Simulation summary

NaSbSSe in R3m, No. 160
functional: DFT-r2SCAN
hole effective mass m_h* harmonically averaged over directions: 0.728 m₀

RbSrCaO₆I in R3, No. 146
functional: TASK
remark: doubtful
hole effective mass m_h* harmonically averaged over directions: 3.672 m₀

Fr₂AgInCl₆ in Fm-3m, No. 225
functional: WC
remark: doubtful
hole effective mass m_h* harmonically averaged over directions: 0.679 m₀

Ga₂AlPAs₂ in P3m1, No. 156
functional: v2-sregTM
hole effective mass m_h* harmonically averaged over directions: 0.188 m₀

scandium tantalate in I-4m2, No. 119
functional: DFT (LDA)
hole effective mass m_h* harmonically averaged over directions: 1.678 m₀
arithmetic mean of the Voigt and Reuss shear moduli: 56.48 GPa
aggregate Young's modulus Y (VRH): 154.0 GPa
c11: 428.0 GPa
c12: 107.1 GPa

Cs₂KRbS₂ in P-4m2, No. 115
functional: r2SCAN+rVV10
hole effective mass m_h* harmonically averaged over directions: 2.272 m₀

Cs₂KSc₃Te₆ in C2/m, No. 12
functional: TASK
hole effective mass m_h* harmonically averaged over directions: 0.369 m₀

Lu₂YAlO₆ in R-3, No. 148
functional: DFT (LDA)
hole effective mass m_h* harmonically averaged over directions: 1.968 m₀